Calculations on Sr$_2$ZrSnO$_6$ (strontium zirconium tin oxide) in I4/m (-1% isotropic strain within the (110) plane) with GGA-PBE (remark: doubtful) yield a reciprocal of the direction-averaged inverse hole effective mass of 2.422 mₑ.
Calculations on intermetallic MnFePd$_3$Co$_3$ in P2/m (+4.5% isotropic strain within the (010) plane) with GGA-PBEsol yield a DOS near E$_F$ (about ±0.2 eV) of 0.922 states/eV per atom, a DOS spin polarization near E$_F$ of -56.55 %, a highest spin moment of any atom of 3.387 μB, an E$_{strained}$ − E$_{unstrained}$ of 22.81 meV/atom and a mean biaxial stress (tension positive) of 5.272 GPa.